Computed values

Formula	Symmetry	Case	Theory	Remark	Electron affinity [eV]	observed
BiScSb2Te6	-	two-dimensional structure	DFT (PBE)	doubtful	3.8	-
SnZrS4	P2/m	two-dimensional structure, 2 layers	r2SCAN+rVV10	-	6.4	-
Ti2N2FBr	Pmm2	two-dimensional structure, 2 layers	DFT (PBEsol)	doubtful	6.3	-
rock-salt MgSe	-	(001) surface, 5.4 Å film	DFT (PBE)	-	3.3	-
ordered Si0.5Ge0.5	Pmma	(001) surface, 16.8 Å film, hydrogen-capped	DFT (PBEsol)	-	3.9	-
Sn3Ge3SeS2Te3	Cm	(010) surface, 12.4 Å film	HSE06@PBE	-	3.8	-
NiLiOS	P3m1	(11-20) surface, 6.0 Å film	r2SCAN+rVV10	-	5.1	-
SnNa4S4	P-421c	(001) surface, 14.0 Å film	DFT (PBE)	-	3.8	-
PtSnSSe3	Pm	two-dimensional structure, 2 layers	r2SCAN+rVV10	doubtful	4.6	-
PtS2	-	neutral Pt vacancy in a sheet, 36-atom cell	hybrid DFT (HSE06)	-	5.6	-
InAl3AsBi3	Cm	(010) surface, 4.4 Å film	hybrid DFT (HSE06)	-	3.3	-
Bi2Te2Se	R-3m	two-dimensional structure, 2 layers	DFT-LDA	-	4.9	-
CuPt-type GaAs0.5Sb0.5	-	(11-20) surface, 6.4 Å film	WC	-	4.6	-
CoSbS	P213	(001) surface, 5.8 Å film	DFT-LDA	-	4.5	-
α-quartz GeO2	P3221	(0001) surface, 9.6 Å film	DFT (r2SCAN)	-	4.7	-
InAlP2	R3m	(11-20) surface, 6.0 Å film	DFT (PBE)	-	4.7	-
ordered BiBr2.5Cl0.5	-	two-dimensional structure	HSE06@PBE	doubtful	4.0	-
SnO2	P3121	(10-10) surface, 10.6 Å film	DFT (PBE)	-	6.3	SnO2 (P42/mnm): electron affinity 4.8 eV
SnBa2O4	-	(001) slab, about 13 Å thick, with Sr for the outermost Ba	DFT (PBEsol)	-	2.0	-
SrLi4N2	I41/amd	(110) surface, 5.4 Å film	HSE06+D3(BJ)	doubtful: the step to a band edge, which was taken from another method's bands, may not hold here	2.2	-
In3PAsSb	P3m1	(11-20) surface, 6.5 Å film	HSE03	-	4.4	-
Ca4PAsI2	C2/m	(010) surface, 4.4 Å film	HSE06@PBE	-	2.2	-
PbF2	P41212	(001) surface, 12.1 Å film	DFT (r2SCAN)	-	2.0	-
SnPtTeSSe2	-	sheet	DFT (r2SCAN)	doubtful	4.4	-